First-principles data

Formula & System & Functional & Remark & Site-to-site standard deviation of the ε(+2/+1) transition level relative to the valence band maximum [eV] \\
\hline
a-SiN$_{1.333}$ & Se incorporated on the Si site ($\mathrm{Se_{Si}}$) & DFT-HSE06 & this method failed its lab check in oxides; a learned potential made the glass & 0.54 \\